DFT results

compound & space group & theory & result \\
\hline
monoclinic Li3Ni4SbO8 & C2/m & DFT-HSE06 & HSE06 Young's modulus 201 GPa; G_HSE06 79 GPa; B (HSE06) 143 GPa; Zac 37.51 MRayl \\
Sr4V4O11 & C2/c & DFT-HSE06 & HSE06 Young's modulus 198 GPa; shear modulus 78 GPa; incompressibility 145 GPa; minimum single-crystal shear modulus G_min 65.6 GPa \\